Simulation summary

r²SCAN+rVV10 gives the reaction O-H* + WF6 → O-WF5* + HF (first ligand exchange) on hydroxylated wurtzite ZnO(101̄0) with 3.0 singly coordinated (terminal) OH, 3.0 bridging OH and 3.0 H₂O per nm² (1.34 nm² surface cell) (remark: not checked against measurements; other bonds change too) an energy of adsorption before reaction, with negative values for bound states of -1.87 eV, an energy of reaction between isolated reactants and isolated products of -0.63 eV, an energy of reaction from isolated reactants to adsorbed products, before any product desorbs of -1.36 eV and a product desorption energy of 0.73 eV.